formula, theory, remark, one-step enthalpy of the transition state relative to the reactants at 298 K [kJ/mol], "ΔG^‡ for one step at 298 K, 1 bar [kJ/mol]", "ΔG^‡ for one step at 500 K, 1 bar [kJ/mol]", "ΔG^‡ for one step at 700 K, 1 bar [kJ/mol]"
gas-phase reaction AlEtCl2 → AlHCl2 + C2H4, ωB97M-V//PBE0-D3(BJ), this method missed its lab check, 154.5, 160, 163, 166